First-principles data

Calculations on Bi₄As₃ (R3̄m) with r2SCAN yield a lattice constant a of 4.170 Å and a c of 39.01 Å.
With r2SCAN, we obtain for a Sc-on-Y substitution in CaCu5-type YFe₅ (site fraction 1/6) a lattice constant a of 5.100 Å, a c of 3.942 Å, a doped-site bond distance d_avg, averaged over the 18 nearest neighbours of 3.090 Å and an atomic volume change ΔΩ/Ω_0 of -1.012 %.
With r2SCAN, we obtain for Sc₃AsS₂ (P3̄m1) a lattice constant a of 3.752 Å and a c of 9.164 Å.
Calculations on MgPb4S2Se3 (Cm) with r2SCAN yield a lattice constant a of 7.264 Å, a unit cell dimension b of 4.193 Å and a c of 17.57 Å.